The nitrogen–oxygen complex ($\mathrm{N_{i}}$–$\mathrm{O_{i}}$) in silicon (charge 0, spin 1/2, about Cs symmetry, nucleus: Si with 4 Si at 2.34 to 2.36 Å, 3.78 Å from the atom with the most spin, mean of 2 alike) was studied in r²SCAN on HSE06 geometries (remark: this charge is never the stable one), where its spin density integrated over the atom's Voronoi cell equals 0.031 electrons.